{"compound": "Al2CaO6Th", "space_group": "Pmc21", "method": "r²SCAN", "energy above the convex hull of competing phases [meV/atom]": 34}
{"compound": "Be(BF4)F", "space_group": "Cc", "method": "r2SCAN+rVV10", "energy above the convex hull of competing phases [meV/atom]": 17}